the gas-phase dissociative electron attachment e⁻ + Al(hfac) → Al + hfac⁻, hfac: hexafluoroacetylacetonato by B2GP-PLYP-D3(BJ)//ωB97X-D3(BJ) (remark: not checked against measurements) => thermodynamic energy threshold E_thr at 0 K 1.25 eV